Simulation summary

hexagonal La<sub>2</sub>O<sub>3</sub>, Sc<sub>La</sub>, charge -1, spin 1/2, about Cs symmetry, nucleus: La with 7 O at 2.39 to 2.84 Å, 3.75 Å from the atom with the most spin, mean of 2 alike; r²SCAN on HSE06 geometries (remark: the cell is far too small for this state); net spin on the atom (in its Voronoi cell) 0.092 electrons
bare GaAs(110), Ga atom (bonded to 3 C, and to As of the surface) of intact adsorbed GaEt3, coverage 0.74 per nm²; HSE06 ΔSCF on r²SCAN+rVV10 geometries (remark: its lab check passed, but had no case like this; its calibration, in a metal, may not carry over; at best metastable, as a reacted form is lower); core-level Ga 2p3/2 binding energy (from the vacuum level of the adsorbate-free surface, calibrated to one measured line) 1120.81 eV
free-standing α-Al<sub>2</sub>O<sub>3</sub> in the corundum structure (R-3c, (0001) slab, thickness = 7 cation layers), indexed on a 4.8 × 4.8 × 13.0 Å cell, 2×2 cell, bare, doped with 1 La for Al per 78 Å² cell, dopants in the middle layers; one-shot HSE06 on r²SCAN+rVV10 orbitals and geometries (remark: not checked against measurements); solution energy (taking up hexagonal La2O3 and giving off corundum) 4.519 eV per La
gaseous BMe2Ph⁻, doublet, anion of: dimethyl(phenyl)borane; ωB97X-D3(BJ) (remark: more diffuse functions might bind the anion more); zero-point energy 4.506 eV
ordered Mg<sub>0.75</sub>Cd<sub>0.25</sub>Te in No. 215, Ag<sub>Cd</sub>, an ordered alloy; HSE06 hybrid DFT (remark: spin-orbit coupling matters here, and is left out; less sure for a partly filled d or f shell; the host's gap may be too narrow); transition level above valence band (0/-1) 0.53 eV; transition level below conduction band (0/-1) 2.23 eV
the reaction SiF3N(CH3)2* → SiF2N(CH3)2* + F* on Si-terminated Mo5Si3(110); harmonic transition-state theory on optB88-vdW//rev-vdW-DF2 (remark: the same calculation in rev-vdW-DF2 missed its lab check on barriers); log10 of the forward rate constant in s⁻¹ (200 °C) 2.0; log10 of the forward rate constant in s⁻¹ (300 °C) 3.4; log10 of the forward rate constant in s⁻¹ (400 °C) 4.4; log10 of the backward rate constant in s⁻¹ (300 °C, per site at unit coverages) 0.5; log10 of the reaction probability per collision from the gas (300 °C) -8.3
bare GaN(10-10), Cl atom (bonded to N of the surface) of reacted Cl2 (split into Cl (on N) and Cl (on Ga)), coverage 1.01 per nm²; r²SCAN on r²SCAN+rVV10 geometries (remark: other products may be lower); Bader charge of Cl (ground state) -0.06 e
hexafluoroacetylacetone (enol) adsorbed on a free monolayer of WSe2, coverage 0.66 per nm², intact; r²SCAN+rVV10; net Bader charge on the adsorbate -0.07 e; vacuum level shift on adsorption 0.04 eV
amorphous Si<sub>3</sub>N<sub>4</sub> bearing fluorine and NH in a rearranged geometry, one impact of a neutral 15 eV Ar atom, incident along the normal, aimed at a point 0.1 Å from the middle of the widest gap between the top atoms, on a line that passes 0.24 Å from H 1.7 Å below the top and 0.37 Å from N 2.5 Å below the top, slab at 0 K; r²SCAN molecular dynamics (remark: not checked against measurements; the total energy wasn't well conserved; one trajectory, not a mean; a learned potential made the glass); kinetic energy of the reflected Ar 1.66 eV; share of its energy that the reflected Ar keeps 11.1 %
alpha-quartz SiO<sub>2</sub>, C<sub>O</sub>–F<sub>O</sub> complex, net spin 1 μB at charge 0 and 0 μB at charge -1; r2SCAN meta-GGA (remark: this method missed its lab check); transition level above valence band (0/-1) 3.63 eV; transition level below conduction band (0/-1) 2.97 eV
one C atom on unsupported pristine monolayer WSe<sub>2</sub> in the 1H phase, where it lands; HSE06-D3(BJ) on r²SCAN+rVV10 geometries; net spin moment 2 μB; calculated gap between the filled and empty levels at Γ (in a periodic sheet of 81 atoms) 1.27 eV
ordered Hf<sub>0.5</sub>Zr<sub>0.5</sub>O<sub>2</sub> in No. 7, Sr<sub>Hf</sub>, polar orthorhombic phase, Hf and Zr in alternate (001) planes, charge -1, spin 1/2, about C1 symmetry, nucleus: O with 1 O at 2.08 Å, 2 Zr at 2.19 to 2.35 Å and 2 Hf at 2.20 to 2.25 Å, 2.08 Å from the atom with the most spin; PBEsol on HSE06 geometries (remark: this charge is never the stable one); isotropic ¹⁷O hyperfine coupling a -51.8 MHz; axial ¹⁷O hyperfine coupling b (A∥ = a + 2b) -54.5 MHz; quadrupole coupling eQVzz/h of ¹⁷O -4.98 MHz; net spin on the atom (in its Voronoi cell) 0.343 electrons